{"compound": "OH-terminated amorphous SiO2 (4.1 OH nm⁻²)", "system": "reaction [C2H3O2]* + Ru(dmbd)(CO)3 → [C2H3O2]Ru(dmbd)(CO)2* + CO (Ru(dmbd)(CO)3 = tricarbonyl(2,3-dimethylbutadiene)ruthenium) at a full inhibitor layer of acetic acid (bound by AcOH + OH* → C2H3O2* + H2O; 3.4 per nm²), less one molecule per cell,, supercell area of 1.45 nm²", "method": "HSE06-D3(BJ)//r2SCAN+rVV10", "remark": "not checked against measurements; an unconfirmed saddle; one patch of a glass that a learned potential made; the slab has a lower form", "transition-state energy (relative to the separated reactants) [eV]": 1.14, "activation barrier (from the adsorbed state) [eV]": 1.90}
{"compound": "SiF(CH3)3 adsorbed on Mo(110)", "method": "rev-vdW-DF2", "shortest bond from adsorbate F to surface Mo [Å]": 2.35, "C-Si bond length within the adsorbate [Å]": 1.86, "Si-F bond length within the adsorbate [Å]": 1.67}